| Crystal | Case | Theory | Remark | Oxygen K-edge photoabsorption onset (defined by σ reaching 0.25 Mb) [eV] | O K-edge absorption centroid position in the 528–548 eV window [eV] | O K-edge XAS peak position (only peak) [eV] |
|---|---|---|---|---|---|---|
| low-density a-InGaZnO4 model with ρ = 4.75 g·cm⁻³ | mean spectrum of 8 random O atoms, defect-free, quenched sample 4, 1 eV broadening, energy scale calibrated to ZnO's measured peak | r2SCAN with a full core hole | such values missed their lab check; a learned potential made the glass | 531.66 | 538.52 | 534.4 |